Mg on the Cu site (MgCu) in CuNb3O8 [P21/c] was studied in r²SCAN with HSE06 band edges (remark: further charges may be stable), where its number of unpaired spins in charge state +1 equals 0.00 and its number of unpaired spins in charge state 0 equals 1. Cr on the Sn site (CrSn) in BeSnAsP [I212121] (Δμ at the growth limit of lowest defect ΔHf) was studied in r²SCAN with HSE06 band edges (remark: further charges may be stable), where its formation energy with the Fermi level at midgap equals 1.37 eV.